First-principles data

When Si: the Si(001) surface with 1 P and 1 H added, and 3 Si removed, structure a35528 is calculated with PBEsol, the energy from the start is 0.56 eV.